First-principles data

## parallel-plate capacitor of wurtzite-type Al₀.₆₇Sc₀.₃₃N(0001) with both Mo(110) plates grounded, 8 cation planes thick, ordered alloy with zigzag chains of the rarer cation, bcc Mo strained to fit the film, abrupt single-domain model, polarized from bottom to top, with one N moved from the film's outermost layer into the electrode at the bottom interface, one per 83 Å², neutral cell
PBEsol on r2SCAN+rVV10 geometries results
remark: not checked against measurements; includes a change in the film far from the defect; includes a slide or shear of the stack
energy to move that N into the electrode: 1.16 eV

## Si(100)-(2×1):F with one F per dimer atom, etch step (*Ge)(*Si)(*SiF)SiF + F2(g) → (*Si)(*SiF)SiF2 + *GeF (F2 breaking the Si-Ge back bond; Ge in place of one of the site's Si neighbours), cell area 1.18 nm²
r2SCAN+rVV10 results
remark: its k-points omit Γ, so the gap may be too wide
highest occupied level of the slab (before the step, relative to vacuum): -6.75 eV
lowest unoccupied level of the slab (before the step, relative to vacuum): -5.32 eV
highest occupied level of the slab (after the step, with any gaseous product gone, relative to vacuum): -6.99 eV
lowest unoccupied level of the slab (after the step, with any gaseous product gone, relative to vacuum): -5.35 eV

## gas-phase dissociative electron attachment e⁻ + NbCl4(NEtMe) → NbCl3(NEtMe)⁻ + Cl
B2GP-PLYP-D3(BJ)//ωB97X-D3(BJ) results
remark: not checked against measurements
thermochemical threshold energy at 0 K: 1.67 eV

## gaseous Ge(SiH3)3, name: tris(silyl)germanium
G0W0@ωB97X-D3(BJ)//ωB97X-D3(BJ) results
remark: not checked against measurements
binding energy of occupied level 1 (counted from the highest, with levels of like energy grouped): 7.8 eV
binding energy of occupied level 2 (counted from the highest, with levels of like energy grouped): 9.9 eV
binding energy of occupied level 3 (counted from the highest, with levels of like energy grouped): 10.1 eV
binding energy of occupied level 4 (counted from the highest, with levels of like energy grouped): 12.6 eV
binding energy of occupied level 5 (counted from the highest, with levels of like energy grouped): 12.8 eV
binding energy of occupied level 6 (counted from the highest, with levels of like energy grouped): 15.0 eV

## titanium nitride (space group Fm3̄m), randomly placed Ta atoms on Ti sites, 2.9 defects per 100 lattice sites, i.e. 6% of the Ti sublattice
DFT-PBEsol results
density of states at the Fermi level: 0.40 states/(eV atom)

## borosilicate glass with an atomic ratio B:Si = 4:15 (modeled as Si₃₀B₈O₇₂), reaction B-O + HCl → B-Cl + H-O of one molecule with one B-O bond, attack on B with 3 O ligands, at one bond of length 1.37 Å selected for a low TS, leaving O attached to 1 B and 1 Si at 130° relative to the bond
PBE0-D3(BJ) on r2SCAN+rVV10 geometries results
remark: barely checked against measurements; the glass is a bond-switching model; probably about 0.2 eV too low, to judge by coupled cluster on molecules; the attacked bond doesn't fully break
transition-state energy (relative to the free gas and the empty glass): 0.47 eV
activation barrier (from the molecule's lowest state beside the bond): 0.94 eV

## amorphous indium gallium oxide with an atomic In:Ga ratio of 1:2, O atom (bonded to 2 In and 2 Ga at 1.90 to 2.49 Å), undefected host, quenched structure no. 6
LAK on r2SCAN geometries results
remark: such values missed their lab check; a learned potential made the glass
quadrupole coupling C_Q of ¹⁷O: -3.23 MHz

## non-crystalline SiO₂ with 1 mol of OH per 6 mol of Si (simulation cell Si₃₆O₇₅H₆), one NO molecule, at one cell's bottleneck, in a ring of 7 Si and 7 O atoms, centred 2.02 Å from the nearest atom of the undisturbed glass, closest contact O to H 2.38 Å
transition-state theory on r2SCAN+rVV10 results
remark: not checked against measurements; the glass is a bond-switching model; the search can miss sites where the gas takes an electron or reacts; the top is approximate, as no saddle converged; uncertain by an order of magnitude or more; a real film may be far more permeable
log10 of the permeability in mol/(m s Pa) (that cell's, dilute gas, 25 °C): -29.0
log10 of the permeability in mol/(m s Pa) (that cell's, dilute gas, 200 °C): -23.9
log10 of the permeability in mol/(m s Pa) (that cell's, dilute gas, 400 °C): -21.2

## polar Pca2₁ phase of ZrO₂ with 6.25 cat.% Al and Cl on 3.12% of anion sites, mechanically free, single Zr₃₀Al₂O₆₂Cl₂ SQS, monodomain, long axis as 1, polarization as 3, sign of P taken from the fluorite reference
DFT (LDA) results
remark: not checked against measurements
piezoelectric constant d33,f of a clamped film (along c): -5.78 pm/V

## molybdenum phosphide (space group P6̄m2), vacancy-mediated Rh diffusion, substitutional on the P site, paired with V_P
RPBE on r2SCAN geometries results
remark: not checked against measurements; an upper bound; activation energies built on it missed their lab check
migration barrier (within the (001) plane): 1.82 eV
upper bound on the migration barrier (in all three dimensions): 3.21 eV
top of the highest hop in which the guest moves (above the lowest guest-vacancy pair): 1.13 eV

## an N vacancy near the interface of Si3N4 on GaN(1-100), 3.4 Å into the GaN from interface 2, at a site bonded to 4 Ga
TASK results
remark: one site in one model; the same calculation in HSE06 missed its lab check
transition level above valence band of GaN (+1/0): 2.41 eV
transition level above valence band of GaN (0/-1): 2.52 eV

## tantalum arsenide (space group I4₁md), free-standing 2.34 nm thick (001) film, asymmetric slab of 16 atomic layers, Ta-terminated top surface
PBEsol on rescaled r2SCAN geometries results
remark: this method missed its lab check on elements' work functions; the relaxation wasn't fully converged
work function (mean of the top and bottom faces): 4.64 eV

## HfS₂ in space group P-3m1 doped to 6.2×10²⁰ cm⁻³ with V on the Hf sublattice (4.17% of sites), bulk layered host at its undoped r2SCAN+rVV10 lattice constants, regularly spaced neutral dopants, without spin-orbit effects
TASK on r2SCAN+rVV10 geometries results
remark: not checked against measurements
calculated mean energy of the minority-spin impurity band in the gap (above the valence band edge): 1.81 eV
calculated bottom of the minority-spin impurity band in the gap (above the valence band edge): 1.71 eV
calculated top of the minority-spin impurity band in the gap (above the valence band edge): 1.84 eV
filling of the minority-spin impurity band in the gap: 0.0 %
share on V of the minority-spin impurity band in the gap: 69 %
share on V's neighbors of the minority-spin impurity band in the gap: 7 %

## gaseous WO2(OtBu)2, name: bis(tert-butoxo)dioxotungsten
PBE0-D3(BJ)//ωB97X-D3(BJ) results
remark: not checked against measurements
adiabatic ionization energy: 9.44 eV
adiabatic electron affinity: 0.69 eV
anion vertical detachment energy: 1.85 eV

## hexagonal La₂O₃(0001) hydroxylated to 10.0 OH groups/nm², surface O atom (bonded to H and 2 La, and to Zr of the adsorbate; level with the adsorbate-free surface's top heavy atom; one of 2 alike) beside the adsorbed product of the step O-Zr(C5H5)(NMe2)2* + H2O → O-Zr(C5H5)(NMe2)(OH)* + HNMe2 (earlier: ZrCp(NMe2)3 binds at O-H and loses NMe2 as HNMe2), surface coverage 0.83 nm⁻²
r2SCAN+rVV10 results
remark: one of several forms of this termination; the surface is metastable, as it has a lower form; the product may have lower forms
bond length O-H: 0.96 Å
shortest bond length O-La: 2.59 Å
longest bond length O-La: 2.80 Å
bond length O-Zr (to the adsorbate): 2.32 Å

## Hf:MgZnO₂ (Pmc2₁) at [Hf] = 6.6×10²⁰ cm⁻³, i.e. 3.12% of the Zn sites, long-range-ordered alloy, regularly spaced neutral dopants, constrained to the pristine r2SCAN cell, no SO coupling
TASK on r2SCAN geometries results
remark: not checked against measurements; the conduction band edge is ill-defined
shift on doping of the lowest level into which the conduction band edge splits: -0.449 eV
spectral weight of the lowest level into which the conduction band edge splits: 56 %
shift on doping of the second-lowest level into which the conduction band edge splits: 0.482 eV
spectral weight of the second-lowest level into which the conduction band edge splits: 41 %

## gas-phase reaction AuMe3(CNMe) → AuMe3 + CNMe, CNMe: methyl isocyanide
a collision-limit estimate on ωB97M(2)//PBE0-D3(BJ) results
remark: not checked against measurements
log10 of an upper bound on the high-pressure rate constant in s⁻¹ (200 °C): 2.3
log10 of an upper bound on the high-pressure rate constant in s⁻¹ (300 °C): 5.0
log10 of an upper bound on the high-pressure rate constant in s⁻¹ (400 °C): 7.0

## amorphous In-Ga-Zn-O (In:Ga:Zn = 1:4:1), Ga atom (with a share of the trapped electrons; neighbours O at 1.86, 1.93 and 2.08 Å; nearest metal Ga at 2.42 Å; 3.12 Å from the defect) at an O vacancy holding one H (charge -1; as H on metal; the missing O was bonded to 2 Ga; nearest metals Ga at 1.9 Å, Ga at 2.3 Å, Zn at 2.6 Å, Ga at 2.9 Å and Zn at 3.0 Å)
HSE06 ΔSCF on r2SCAN geometries results
remark: not checked against measurements; a learned potential made the glass; metals trap two of the electrons, and in HSE06 such forms are almost never as stable as charge +1; without the cell's charged background, about 0.2 eV higher per unit of positive charge
core-level Ga 2p binding-energy shift (relative to its element's mean in the defect-free film): -0.18 eV

## reaction of W(CH₃O)₂Br₃ with CH₃OH to form W(CH₃O)₃Br₂ and HBr in the gas phase
ωB97X-D3(BJ) results
W-O distance (new bond in the first product): 1.83 Å
W-O Mayer bond order (new bond in the first product): 1.22
Hirshfeld charge on the W in the first product: 0.67 e
H-Br distance (new bond in the second product): 1.42 Å
H-Br Mayer bond order (new bond in the second product): 0.99

## Pt(MeCp)Me3 adsorbed on bare GaN(10-10), 1.01 intact molecules per nm²
rev-vdW-DF2//r2SCAN+rVV10 results
remark: not checked against measurements; partly dissociated, with a bond stretched by over 18%; at best metastable, as a reacted form is lower in r2SCAN+rVV10
adsorption energy (negative if bound): -1.40 eV

## gaseous Se(NH2)(NHtBu), name: amido(tert-butylamido)selenium
ωB97M-V//ωB97X-D3(BJ) results
remark: the ion is at best metastable
Se 4p share of the extra electron's orbital in the relaxed anion: 45 %
N 2p share of the extra electron's orbital in the relaxed anion: 44 %
Se 4s share of the extra electron's orbital in the relaxed anion: 4 %
root-mean-square radius of the extra electron's orbital in the relaxed anion: 2.1 Å

## clean anatase-TiO₂(101) slab, C atom (bonded to H, N and 2 C; one of 2 alike) of intact adsorbed SiH3(NiPr2), surface coverage 0.86 nm⁻²
PBEsol ΔSCF on r2SCAN+rVV10 geometries results
remark: its lab check passed, but had no case like this
core-level C 1s binding energy (from the vacuum level of the adsorbate-free surface, calibrated to one measured line): 291.11 eV

## beta-Ga2O3 (space group C2/m), Mg on Ga's site next to interstitial Ga, in its lowest form at each charge
DD-r2SCAN results
remark: not checked against measurements
relaxation volume (charge +2, Fermi level at the valence band top): 10.7 Å³
relaxation volume (charge +2, Fermi level at the conduction band bottom): 25.0 Å³
slope of the formation energy with tensile biaxial strain in the (001) plane (charge +2, Fermi level at the valence band top): -31 meV/%
slope of the formation energy with tensile strain under uniaxial stress along [100] (charge +2, Fermi level at the valence band top): -53 meV/%

## alpha-quartz germanium dioxide (space group P3₁21), Cr interstitial defect (Crᵢ)
DD-RSH-CAM results
remark: this charge state isn't settled
distance from the Cr atom to its nearest neighbour, O (charge -1): 1.87 Å